First-principles data

compound  case  functional  R_Cd–H [Å]
gaseous CdH⁺  singlet, cation of: cadmium monohydride  ωB97X-D3(BJ)  1.656